formula	symmetry	method	Si p partial density of states at the Fermi level [per eV per atom of any kind]
Na2Pd3Si5	Ibam	DFT-r2SCAN	0.188
YNiSi3 (yttrium nickel silicide)	#65	DFT-r2SCAN	0.087
SrPdSi3	I4mm	DFT-r2SCAN	0.200